## SiH<sub>3</sub>SiH<sub>2</sub> on Ni-terminated δ-Ni<sub>2</sub>Si(100) (b < a < c setting) with 13.4 Si nm⁻² preadsorbed, supercell area of 1.05 nm²
rev-vdW-DF2 results
remark: the surface itself rearranges
shortest bond from adsorbate Si to surface Si: 2.35 Å
longest Si-H bond length in the adsorbate: 1.50 Å
Si-Si bond length of the adsorbed species: 2.35 Å